Computed values

Crystal	Symmetry	System	Method	Remark	Lattice thermal conductivity κL at 300 K with the defect modeled as a massless force-constant perturbation [W/m-K]
3C-SiC	F-43m	interstitial Li, charge +1, no free-carrier scattering, 1e20 defects/cm³	HSE06 (partly with r2SCAN force constants) + T-matrix and Boltzmann transport	the same calculation in r2SCAN missed its lab check on dopants that give free carriers; the defect's scattering is probably a little low; may not be converged in the phonon mesh	421